Relaxed structures from a DFT study of F on C's site next to vanadium (V, which isn't a vacancy) on Si's site in SiC (P63mc); 4H polytype

They can include metastable forms, forms that only their symmetry keeps from distorting, and reference structures, such as a clean host or a free molecule. Many lattices were held, and may come from another functional. Learned potentials proposed many of the starting structures, and made any amorphous part.

A supercell with the defect (47 C, 1 F, 47 Si and 1 V atoms, charge +2, net moment 2 μB), relaxed in r2SCAN:
96
Lattice="9.2337 5.3311 0 -9.2337 5.3311 0 0 5.3311 10.0772" pbc="T T T"
Si -4.616 7.995 0.001
Si -1.546 7.989 0.001
Si 1.543 7.988 0.002
Si 4.617 7.993 0.001
C -1.554 2.671 1.884
C 1.548 2.67 1.891
C -6.147 5.332 1.884
C -3.077 5.325 1.888
C -0.001 5.33 1.891
C 3.075 5.325 1.89
C 6.144 5.331 1.882
C -4.62 7.993 1.894
C -1.541 7.989 1.883
C 1.538 7.989 1.882
C 4.617 7.994 1.893
C -0.002 10.647 1.932
Si -0.004 1.78 2.141
Si -4.61 4.438 2.521
Si 4.611 4.438 2.521
Si -1.539 4.46 2.51
Si 1.538 4.459 2.507
Si -6.145 7.095 2.507
Si -3.078 7.101 2.516
Si -0.001 7.111 2.52
Si 3.077 7.102 2.517
Si 6.143 7.094 2.511
Si -1.585 9.748 2.524
Si 1.583 9.747 2.523
C -1.538 4.454 4.411
C 1.534 4.454 4.409
C -6.171 7.092 4.408
C -3.086 7.088 4.411
C 0 7.1 4.414
C 3.085 7.094 4.411
C 6.169 7.099 4.411
C -1.638 9.708 4.374
C 1.643 9.708 4.372
C -4.633 9.77 4.417
C 4.634 9.768 4.416
F -0.161 12.677 4.497
Si -3.094 5.343 5.049
Si -4.584 8.005 5.049
Si -1.546 7.983 5.042
Si 1.544 7.983 5.043
Si 4.599 8 5.045
Si -3.087 10.64 5.05
V 0.007 10.674 4.957
Si -0.005 5.347 5.054
Si 3.103 5.353 5.05
Si 7.5 8.125 5.122
Si 3.09 10.631 5.052
Si -7.414 8.171 5.162
C -0.001 5.335 6.93
C -4.616 7.997 6.929
C -1.541 7.995 6.928
C 1.54 7.995 6.929
C 4.617 7.997 6.928
C -6.155 10.665 6.933
C -3.082 10.664 6.93
C 3.082 10.663 6.93
C 6.155 10.663 6.932
C -1.537 13.33 6.933
C 1.536 13.329 6.94
C 0.002 10.67 6.985
Si -0.001 8.893 7.548
Si -1.544 6.226 7.556
Si 1.54 6.226 7.557
Si -6.126 8.904 7.587
Si -3.075 8.889 7.555
Si 3.076 8.886 7.555
Si 6.135 8.898 7.578
Si -1.538 11.536 7.566
Si 1.539 11.53 7.567
Si -4.614 11.556 7.564
Si 4.615 11.552 7.564
Si -0.006 14.236 7.563
C -3.088 8.891 9.45
C -1.542 6.218 9.455
C 1.539 6.218 9.455
C -6.157 8.887 9.463
C -0.002 8.882 9.453
C 3.084 8.89 9.452
C 6.154 8.887 9.46
C -4.618 11.555 9.454
C -1.547 11.554 9.458
C 1.545 11.554 9.458
C 4.616 11.554 9.453
C -0.001 14.209 9.455
Si -0.001 5.32 10.041
Si -1.553 8.005 10.027
Si 1.549 8.005 10.027
Si -6.148 10.666 10.074
Si -3.081 10.667 10.075
Si -0.001 10.667 10.065
Si 3.081 10.667 10.075
Si 6.147 10.663 10.072

A supercell with the defect (47 C, 1 F, 47 Si and 1 V atoms, charge +2, net moment 2 μB), relaxed in HSE06:
96
Lattice="9.2337 5.3311 0 -9.2337 5.3311 0 0 5.3311 10.0772" pbc="T T T"
Si -4.616 7.995 0
Si -1.546 7.989 0.001
Si 1.543 7.989 0.002
Si 4.617 7.994 0.001
C -1.556 2.672 1.882
C 1.549 2.671 1.889
C -6.146 5.332 1.884
C -3.078 5.326 1.888
C -0.001 5.331 1.892
C 3.076 5.326 1.89
C 6.144 5.332 1.882
C -4.62 7.994 1.894
C -1.541 7.989 1.883
C 1.538 7.989 1.882
C 4.616 7.994 1.893
C -0.002 10.649 1.932
Si -0.005 1.783 2.131
Si -4.61 4.439 2.522
Si 4.611 4.439 2.52
Si -1.539 4.461 2.509
Si 1.539 4.459 2.506
Si -6.144 7.095 2.506
Si -3.078 7.102 2.516
Si -0.001 7.112 2.521
Si 3.077 7.103 2.517
Si 6.141 7.094 2.51
Si -1.586 9.748 2.524
Si 1.583 9.747 2.523
C -1.536 4.453 4.41
C 1.534 4.454 4.409
C -6.171 7.092 4.408
C -3.086 7.086 4.411
C 0 7.1 4.415
C 3.086 7.093 4.411
C 6.168 7.097 4.411
C -1.64 9.708 4.374
C 1.643 9.709 4.373
C -4.634 9.768 4.417
C 4.635 9.767 4.416
F -0.158 12.665 4.49
Si -3.094 5.342 5.048
Si 3.103 5.353 5.05
Si -4.584 8.004 5.047
Si -1.548 7.983 5.041
Si 1.546 7.984 5.042
Si 4.598 7.999 5.044
Si -3.089 10.638 5.049
V 0.004 10.671 4.966
Si -0.005 5.348 5.054
Si 7.498 8.124 5.122
Si 3.092 10.629 5.051
Si -7.409 8.174 5.164
C -0.001 5.334 6.931
C -4.617 7.997 6.928
C -1.541 7.995 6.929
C 1.54 7.995 6.93
C 4.617 7.997 6.927
C -6.155 10.664 6.933
C -3.082 10.664 6.929
C 3.083 10.663 6.93
C 6.156 10.663 6.931
C -1.537 13.329 6.934
C 1.536 13.328 6.941
C 0.001 10.669 6.993
Si -1.544 6.226 7.556
Si 1.54 6.226 7.557
Si -6.126 8.904 7.588
Si -3.075 8.889 7.554
Si -0.001 8.893 7.551
Si 3.076 8.886 7.554
Si 6.135 8.897 7.578
Si -1.539 11.535 7.569
Si 1.54 11.529 7.571
Si -4.614 11.555 7.564
Si 4.615 11.552 7.563
Si -0.006 14.236 7.564
C -3.089 8.892 9.449
C -1.542 6.218 9.455
C 1.539 6.218 9.456
C -6.157 8.887 9.464
C -0.002 8.881 9.455
C 3.085 8.891 9.451
C 6.154 8.887 9.459
C -4.618 11.555 9.453
C -1.547 11.554 9.459
C 1.546 11.555 9.46
C 4.616 11.555 9.452
C -0.001 14.209 9.455
Si -0.001 5.32 10.04
Si -1.555 8.006 10.025
Si 1.551 8.006 10.026
Si -6.148 10.666 10.074
Si -3.081 10.668 10.075
Si -0.001 10.667 10.065
Si 3.081 10.668 10.075
Si 6.147 10.664 10.071

A supercell with the defect (47 C, 1 F, 47 Si and 1 V atoms, charge +2, net moment 2 μB), relaxed in PBEsol:
96
Lattice="9.2337 5.3311 0 -9.2337 5.3311 0 0 5.3311 10.0772" pbc="T T T"
Si -4.619 7.992 0.004
Si 4.616 7.992 0.003
C -1.552 2.668 1.891
C 1.547 2.668 1.892
C -6.148 5.33 1.886
C -3.078 5.322 1.888
C -0.002 5.328 1.89
C 3.075 5.323 1.889
C 6.144 5.329 1.885
C -4.621 7.991 1.897
C -1.542 7.981 1.881
C 1.539 7.981 1.883
C 4.617 7.991 1.896
C -0.001 10.624 1.919
Si -0.002 1.761 2.162
Si -4.613 4.436 2.52
Si 4.609 4.435 2.522
Si -1.539 4.456 2.508
Si 1.537 4.458 2.511
Si -6.148 7.093 2.513
Si -3.08 7.098 2.516
Si -0.001 7.107 2.52
Si 3.078 7.098 2.517
Si 6.146 7.093 2.51
Si -1.583 9.742 2.516
Si 1.581 9.741 2.519
C -1.536 4.457 4.409
C 1.538 4.466 4.411
C -6.178 7.095 4.413
C -3.086 7.093 4.41
C -0.001 7.099 4.414
C 3.088 7.096 4.411
C 6.177 7.092 4.411
C -1.627 9.712 4.373
C 1.619 9.711 4.375
C -4.633 9.768 4.417
C 4.626 9.77 4.415
F 0.073 12.729 4.587
V -0.009 10.687 4.89
Si -4.6 8.001 5.048
Si -1.543 7.979 5.048
Si 1.541 7.98 5.048
Si -3.1 5.349 5.052
Si 0 5.349 5.055
Si 3.096 5.349 5.051
Si 4.593 8.005 5.05
Si -7.485 8.146 5.142
Si -3.09 10.634 5.056
Si 3.08 10.639 5.055
Si 7.455 8.154 5.154
C -0.002 5.336 6.933
C -4.62 7.997 6.93
C -1.543 7.995 6.93
C 1.539 7.995 6.931
C 4.616 7.998 6.931
C -6.156 10.666 6.935
C -3.085 10.663 6.932
C 0 10.677 6.924
C 3.08 10.663 6.931
C 6.153 10.665 6.934
C -1.54 13.334 6.949
C 1.541 13.337 6.948
Si -0.002 8.903 7.531
Si -1.544 6.226 7.56
Si 1.539 6.226 7.56
Si -6.134 8.902 7.586
Si -3.079 8.887 7.556
Si 3.073 8.887 7.557
Si 6.127 8.903 7.588
Si -1.538 11.533 7.555
Si 1.534 11.537 7.555
Si -4.618 11.555 7.566
Si 4.611 11.555 7.565
Si 0 14.238 7.569
C -0.002 8.887 9.443
C -1.544 11.549 9.449
C -1.541 6.216 9.458
C 1.537 6.216 9.458
C -6.156 8.886 9.466
C -3.088 8.888 9.452
C 3.084 8.888 9.453
C 6.153 8.886 9.466
C -4.618 11.554 9.455
C 1.541 11.55 9.45
C 4.614 11.553 9.454
C -0.002 14.205 9.456
Si 0 5.315 10.042
Si -1.548 8.004 10.029
Si 1.545 8.004 10.03
Si -6.149 10.664 10.075
Si -3.08 10.665 10.072
Si -0.001 10.666 10.064
Si 3.078 10.665 10.073
Si 6.146 10.664 10.074
Si -1.545 13.316 10.075
Si 1.544 13.316 10.076

A supercell with the defect (47 C, 1 F, 47 Si and 1 V atoms, charge +2, net moment 2 μB), relaxed in RPBE:
96
Lattice="9.2337 5.3311 0 -9.2337 5.3311 0 0 5.3311 10.0772" pbc="T T T"
Si -4.618 7.993 0.003
Si -1.544 7.986 0
Si 1.544 7.987 0.001
Si 4.615 7.993 0.001
C -1.553 2.671 1.892
C 1.553 2.672 1.888
C -6.147 5.331 1.884
C -3.078 5.325 1.889
C -0.002 5.33 1.891
C 3.076 5.326 1.889
C 6.144 5.331 1.884
C -4.619 7.993 1.895
C -1.541 7.986 1.882
C 1.539 7.985 1.883
C 4.617 7.993 1.895
C 0 10.637 1.932
Si 0.001 1.775 2.152
Si -4.612 4.438 2.521
Si 4.609 4.437 2.523
Si -1.54 4.459 2.508
Si 1.539 4.461 2.509
Si -6.144 7.094 2.511
Si -3.078 7.101 2.517
Si 0 7.11 2.522
Si 3.078 7.101 2.517
Si 6.144 7.094 2.509
Si -1.584 9.745 2.521
Si 1.584 9.744 2.523
C -1.535 4.457 4.409
C 1.537 4.465 4.409
C -6.173 7.094 4.41
C -3.086 7.091 4.411
C 0 7.101 4.415
C 3.088 7.093 4.411
C 6.172 7.089 4.409
C -1.641 9.707 4.374
C 1.632 9.708 4.375
C -4.637 9.767 4.417
C 4.63 9.769 4.416
F 0.086 12.71 4.498
V -0.01 10.676 4.926
Si -4.599 8 5.047
Si -1.545 7.979 5.047
Si 1.544 7.981 5.047
Si 4.591 8.004 5.049
Si -3.1 5.349 5.052
Si 0.001 5.349 5.056
Si 3.095 5.347 5.051
Si -7.48 8.143 5.133
Si -3.095 10.631 5.056
Si 3.084 10.638 5.053
Si 7.437 8.16 5.155
C -0.002 5.335 6.933
C -4.62 7.996 6.929
C -1.543 7.994 6.932
C 1.539 7.994 6.932
C 4.615 7.997 6.93
C -6.158 10.664 6.935
C -3.086 10.662 6.932
C 3.08 10.663 6.931
C 6.154 10.664 6.935
C -1.537 13.329 6.946
C 1.535 13.331 6.939
C -0.002 10.671 6.96
Si -0.003 8.896 7.543
Si -1.544 6.225 7.561
Si 1.539 6.226 7.56
Si -6.136 8.899 7.581
Si -3.079 8.886 7.557
Si 3.073 8.888 7.557
Si 6.127 8.902 7.586
Si -1.539 11.53 7.563
Si 1.534 11.534 7.561
Si -4.618 11.553 7.566
Si 4.611 11.554 7.565
Si 0 14.237 7.568
C -1.542 6.217 9.459
C 1.538 6.217 9.458
C -6.157 8.886 9.462
C -3.088 8.889 9.452
C -0.002 8.883 9.451
C 3.085 8.89 9.452
C 6.154 8.886 9.465
C -4.618 11.554 9.454
C -1.547 11.552 9.454
C 1.543 11.552 9.455
C 4.615 11.554 9.453
C -0.001 14.207 9.458
Si 0 5.319 10.046
Si -1.55 8.004 10.031
Si 1.549 8.005 10.031
Si -6.149 10.663 10.074
Si -3.081 10.666 10.074
Si -0.001 10.666 10.065
Si 3.079 10.667 10.074
Si 6.146 10.664 10.074
